Calculated properties

We ran MACE-MPA-0 (machine-learned potential) on trigonal InScAs₄N₆ (P3m1, No. 156) (remark: without LO-TO splitting) and found that its highest-frequency Γ mode without LO–TO splitting is 480 1/cm.

When tetragonal PZT 50/50 (Pb₂ZrTiO₆) (P4mm, No. 99) is calculated with PBE (remark: without LO-TO splitting), the highest-frequency Γ mode without LO–TO splitting is 794 1/cm.

When orthorhombic NaCaAsO₄ (Pnma, No. 62) (+4.5% (001) biaxial strain) is calculated with PET-OMat-S (machine-learned potential) (remark: without LO-TO splitting), the highest-frequency Γ mode without LO–TO splitting is 819 1/cm.

When GaAl5Sb3As3 (P3m1) is calculated with PET-OMat-S (machine-learned potential) (remark: without LO-TO splitting), the highest-frequency Γ mode without LO–TO splitting is 358 1/cm.